Calculated properties

Sn at the Σ3 (112)[1-10] symmetric tilt grain boundary in fcc Rh, substituting on the most open Rh site, one solute atom per 0.71 nm² by r2SCAN (remark: this method missed its lab check) => impurity segregation energy with respect to the substitutional position in bulk Rh (negative = attractive) -0.31 eV